According to r2SCAN ΔSCF on r2SCAN+rVV10 geometries, a surface Hf atom (bonded to 6 O; 1.7 Å below the adsorbate-free surface's top heavy atom) beside reacted Sn(NMe2)4 (turned into C8H25N4Sn (with H from the slab, on Hf and N)) on aminated m-HfO2(001) with 3.8 bridging NH2/nm² and 3.8 bridging OH/nm² (coverage 0.95 × 10¹⁴ cm⁻²) (remark: its lab check passed, but had no case like this; the surface is metastable, as it has a lower form; other products may be lower; less sure for a transition metal in a compound) has a core-level Hf 4f7/2 binding-energy shift (relative to the substrate's own line) of -0.44 eV, an initial-state part of the Hf 4f7/2 shift (relative to the substrate's own line) of -0.51 eV and a final-state (screening) part of the Hf 4f7/2 shift (relative to the substrate's own line) of 0.07 eV.